{"compound": "WO2F", "space_group": "C2/c", "system": "at 600 K", "method": "r2SCAN+U", "median phonon mean free path for heat conduction [nm]": 4.4, "median group velocity of heat-carrying phonons [km/s]": 4.3, "median lifetime of the phonons responsible for heat conduction [ps]": 0.81}
{"compound": "α-MnMoO4-type chromium vanadate", "system": "at 300 K", "method": "r2SCAN+U", "median phonon mean free path for heat conduction [nm]": 69, "median group velocity of heat-carrying phonons [km/s]": 3.7, "median lifetime of the phonons responsible for heat conduction [ps]": 16}
{"compound": "BaCaMgSb2", "space_group": "Cmc21", "system": "at 300 K", "method": "r2SCAN+rVV10", "median phonon mean free path for heat conduction [nm]": 28, "median group velocity of heat-carrying phonons [km/s]": 1.9, "median lifetime of the phonons responsible for heat conduction [ps]": 13}
{"compound": "Al2BiSb", "space_group": "I-42d", "system": "at 600 K", "method": "r2SCAN+rVV10", "median phonon mean free path for heat conduction [nm]": 140, "median group velocity of heat-carrying phonons [km/s]": 2.0, "median lifetime of the phonons responsible for heat conduction [ps]": 69}